Calculated properties

With r²SCAN, we obtain for FeNi2Ga3 in P4/mmm a ħω_p (intraband, unscreened) of 4.12 eV, a lowest bulk plasmon energy of 17.50 eV, a negative of the ratio of the real to the imaginary part of the permittivity at 633 nm of 0.04, a solar energy absorption of an opaque layer of 42 %, a T_vis of a 10 nm film of 28 % and a ⟨ε2^inter⟩ (800–2500 nm) of 39.

With r²SCAN, we obtain for BaCuSi2 in Pmmn a ħω_p (intraband, unscreened) of 3.69 eV, a smallest principal Drude plasma energy ħω_p of 0.84 eV, a lowest bulk plasmon energy of 12.00 eV, a solar energy absorption of an opaque layer of 53 %, a T_vis of a 10 nm film of 26 % and a hyperbolic bandwidth of 0.51 eV.

With r²SCAN, we obtain for In3(BF4)2 in R-3m a ħω_p (intraband, unscreened) of 2.20 eV, a smallest principal Drude plasma energy ħω_p of 0.01 eV, a lowest bulk plasmon energy of 0.85 eV, an interband absorption edge of 0.88 eV, an extent of the optically clear region above the plasmon energy of 0.03 eV and a solar energy absorption of an opaque layer of 76 %.

With r²SCAN, we obtain for Y5TeS4 in C2/m a ħω_p (intraband, unscreened) of 4.18 eV, a smallest principal Drude plasma energy ħω_p of 3.42 eV, a lowest bulk plasmon energy of 2.76 eV, an extent of the optically clear region above the plasmon energy of 0.00 eV, a negative of the ratio of the real to the imaginary part of the permittivity at 633 nm of 1.5 and a solar energy absorption of an opaque layer of 34 %.

Calculations on PdPtZn in Pm with r²SCAN yield a ħω_p (intraband, unscreened) of 5.74 eV, a smallest principal Drude plasma energy ħω_p of 4.81 eV, a negative of the ratio of the real to the imaginary part of the permittivity at 633 nm of 0.53, a solar energy absorption of an opaque layer of 33 %, a T_vis of a 10 nm film of 26 % and a hyperbolic bandwidth of 0.00 eV.

Calculations on YZn4 in Cmcm with r²SCAN yield a ħω_p (intraband, unscreened) of 4.94 eV, a smallest principal Drude plasma energy ħω_p of 4.70 eV, a lowest bulk plasmon energy of 13.03 eV, a negative of the ratio of the real to the imaginary part of the permittivity at 633 nm of 1.1, a solar energy absorption of an opaque layer of 33 % and a T_vis of a 10 nm film of 45 %.

With r²SCAN, we obtain for Zr2Ti3Rh in R-3m a ħω_p (intraband, unscreened) of 3.07 eV, a smallest principal Drude plasma energy ħω_p of 2.91 eV, a lowest bulk plasmon energy of 9.80 eV, a negative of the ratio of the real to the imaginary part of the permittivity at 633 nm of 0.14, a solar energy absorption of an opaque layer of 38 % and a T_vis of a 10 nm film of 18 %.

Calculations on Y6PtSe3S2 in C2/m with r²SCAN yield a ħω_p (intraband, unscreened) of 2.63 eV, a smallest principal Drude plasma energy ħω_p of 1.92 eV, a lowest bulk plasmon energy of 16.57 eV, a negative of the ratio of the real to the imaginary part of the permittivity at 633 nm of 0.42, a solar energy absorption of an opaque layer of 49 % and a T_vis of a 10 nm film of 60 %.

With r²SCAN, we obtain for Sc2Mg3Pt4 in C2/m a ħω_p (intraband, unscreened) of 4.16 eV, a smallest principal Drude plasma energy ħω_p of 3.18 eV, a lowest bulk plasmon energy of 12.23 eV, a negative of the ratio of the real to the imaginary part of the permittivity at 633 nm of 0.73, a solar energy absorption of an opaque layer of 35 % and a T_vis of a 10 nm film of 35 %.

Calculations on Ca2Rh5AlP2 in P4/mbm with r²SCAN yield a ħω_p (intraband, unscreened) of 3.36 eV, a smallest principal Drude plasma energy ħω_p of 1.91 eV, a lowest bulk plasmon energy of 18.10 eV, a solar energy absorption of an opaque layer of 47 %, a T_vis of a 10 nm film of 27 % and a hyperbolic bandwidth of 0.00 eV.

Calculations on Mn2RuGe in F-43m with r²SCAN yield a ħω_p (intraband, unscreened) of 2.67 eV, a lowest bulk plasmon energy of 18.99 eV, a solar energy absorption of an opaque layer of 46 %, a T_vis of a 10 nm film of 20 % and a ⟨ε2^inter⟩ (800–2500 nm) of 35.

With r²SCAN, we obtain for ZrCu6In6 in Immm a ħω_p (intraband, unscreened) of 4.81 eV, a smallest principal Drude plasma energy ħω_p of 4.62 eV, a lowest bulk plasmon energy of 12.67 eV, a solar energy absorption of an opaque layer of 38 %, a T_vis of a 10 nm film of 16 % and a hyperbolic bandwidth of 0.00 eV.

With r²SCAN, we obtain for Ba4Au in Pm-3m a ħω_p (intraband, unscreened) of 1.99 eV, a lowest bulk plasmon energy of 3.68 eV, an extent of the optically clear region above the plasmon energy of 0.05 eV, a negative of the ratio of the real to the imaginary part of the permittivity at 633 nm of 1.1, a solar energy absorption of an opaque layer of 39 % and a T_vis of a 10 nm film of 53 %.

Calculations on CaNiRuAs2 in I-4m2 with r²SCAN yield a ħω_p (intraband, unscreened) of 3.54 eV, a smallest principal Drude plasma energy ħω_p of 3.14 eV, a lowest bulk plasmon energy of 17.94 eV, a negative of the ratio of the real to the imaginary part of the permittivity at 633 nm of 0.01, a solar energy absorption of an opaque layer of 46 % and a T_vis of a 10 nm film of 32 %.

Calculations on SrPtSb2 in P21/m with r2SCAN+rVV10 yield a ħω_p (intraband, unscreened) of 4.30 eV, a smallest principal Drude plasma energy ħω_p of 2.52 eV, a lowest bulk plasmon energy of 13.05 eV, a solar energy absorption of an opaque layer of 45 %, a T_vis of a 10 nm film of 36 % and a hyperbolic bandwidth of 0.00 eV.

With r²SCAN, we obtain for Mg4Pt3 in R-3m a ħω_p (intraband, unscreened) of 5.13 eV, a smallest principal Drude plasma energy ħω_p of 4.40 eV, a lowest bulk plasmon energy of 12.72 eV, a negative of the ratio of the real to the imaginary part of the permittivity at 633 nm of 0.60, a solar energy absorption of an opaque layer of 31 % and a T_vis of a 10 nm film of 26 %.